SCAN gives Ga4Al2P3As3 (Pm) (remark: doubtful: it includes the strain energy of another functional's geometry) an E_form of -0.49 eV per atom.

r2SCAN+rVV10 gives TiSnWSe6 (Cm) (remark: doubtful: it includes the strain energy of another functional's geometry) an E_form of -0.64 eV per atom.

PBEsol+D3(BJ) gives orthorhombic ordered In0.5Ga0.5As0.5Sb0.5 (#25) an E_form of -0.08 eV per atom.

MACE-MPA-0 (machine-learned potential) predicts that AgAuO2 (P-3m1) has an E_form of 0.04 eV per atom.

WC gives TiNbO4 (Cmmm) an E_form of -3.06 eV per atom.

PBE gives tetragonal Ca2TiRuO6 (#87) an E_form of -2.45 eV per atom.

PBE predicts that orthorhombic Ti4SiC (#74) has an E_form of -0.31 eV per atom.

PBE predicts that TlAlPAs (P3m1) has an E_form of -0.14 eV per atom.

PBE predicts that orthorhombic CuAlSiSe4 (#39) has an E_form of -0.43 eV per atom.

MACE-MPA-0 (machine-learned potential) predicts that trigonal ordered ZrS0.5Se1.5 (#164) (P-3m1 chemical order, 25% hetero-pairs) (remark: doubtful: it includes the strain energy of another functional's geometry) has an E_form of -1.36 eV per atom.

MACE-MPA-0 (machine-learned potential) gives Li2AgSn (F-43m) an E_form of -0.38 eV per atom.

Experiment gives LaAlO3 (perovskite, R-3c) a formation enthalpy of -1801.6 kJ/mol, or -3.7345 eV/atom (298 K). LDA predicts that trigonal LaAlO3 (#156) has an E_form of -3.15 eV per atom.

PBE gives Sr2ZrPbO6 (I4/m) (remark: doubtful: it includes the strain energy of another functional's geometry) an E_form of -2.49 eV per atom.

PBEsol predicts that monoclinic ordered Mg0.375Zn0.625O (#6) (Pm chemical order, 42% hetero-pairs) has an E_form of -1.95 eV per atom.

PBE+D3(BJ) predicts that rhombohedral AuSbSSe (#160) has an E_form of 0.07 eV per atom.

MS2 gives PbSi5Ge6 (P3m1) (remark: doubtful: it includes the strain energy of another functional's geometry) an E_form of 0.15 eV per atom.

AM05 gives orthorhombic La2LuAl3O9 (#65) (remark: doubtful: it includes the strain energy of another functional's geometry) an E_form of -3.39 eV per atom.

r2SCAN predicts that Sr2PdWO6 (Fm-3m) has an E_form of -2.33 eV per atom.

PET-OMAD-S (machine-learned potential) gives orthorhombic ordered In0.5Ga0.25Al0.25As (#25) an E_form of -0.27 eV per atom.

PBE predicts that cubic CdHF (#216) has an E_form of -0.82 eV per atom.

PET-OMat-S (machine-learned potential) predicts that orthorhombic RhCo7 (#69) has an E_form of 0.03 eV per atom.

SevenNet-0 (machine-learned potential) gives tetragonal TiLuAl2O6 (#123) an E_form of -2.74 eV per atom.

PBE gives trigonal Cd3STe2 (#164) an E_form of -0.31 eV per atom.

PBEsol predicts that rhombohedral MgPbO3 (#161) has an E_form of -1.66 eV per atom.

PET-OMat-S (machine-learned potential) predicts that tetragonal MnPt4Ni3 (#99) has an E_form of -0.15 eV per atom.

r2SCAN predicts that cubic WP2 (#205) has an E_form of 0.38 eV per atom.

PBEsol predicts that tetragonal ordered Cd0.2Zn0.8Te (#119) has an E_form of -0.39 eV per atom.

r2SCAN gives Nb3AsP2 (Cm) (Cm order with 25% unlike pairs) an E_form of -1.00 eV per atom.

PET-OMAD-S (machine-learned potential) gives orthorhombic Sc2PtCdZn2 (#38) an E_form of -0.57 eV per atom.

PBE+U predicts that orthorhombic Tl3VF8 (#63) has an E_form of -2.49 eV per atom.

PBEsol gives rhombohedral ordered Mg0.5Zn0.5GeO3 (#146) an E_form of -1.94 eV per atom.

RPBE gives Y6ScGaN8 (C2/m) (remark: doubtful: it includes the strain energy of another functional's geometry) an E_form of -1.29 eV per atom.